cubic perovskite KTaO$_{3}$ (ε = -4.5% along [111], all other strain components zero) was studied in DFT (PBEsol) (remark: doubtful: the result may have an error that comes from the set-up or the analysis), where its electron effective mass equals 0.38 m_e. Experiment gives unstrained KTaO3 (perovskite, Pm-3m) an electron mass of 0.8 m_e (density-of-states, Seebeck coefficient).
cubic Laves phase LaAl2 in Fd-3m was studied in r2SCAN meta-GGA, where its electronic density of states near the Fermi level (within about 0.2 eV) equals 0.571 states/eV per atom.